Q: What does r2SCAN+U give for FeCrTeO$_6$ [P4$_2$nm]?
A: The bulk modulus is 212 GPa.